According to r²SCAN+rVV10, Ti 3-mer on clean Si(100) reconstructed p(2×2) with buckled dimers (lowest-energy 3D or upright configuration) (remark: may include a change of the surface itself; an atom lies within the surface) has a shortest Ti-Ti distance in the cluster of 2.70 Å, a distance to the nearest surface Si atom of 2.49 Å, a Bader net charge on the supported cluster (positive = electron-deficient) of 2.73 e, a net spin magnetisation of the cluster by Hirshfeld partitioning of 2.7 μ_B and an energy to detach the cluster from the support with its shape held frozen (positive if bound) of 10.19 eV.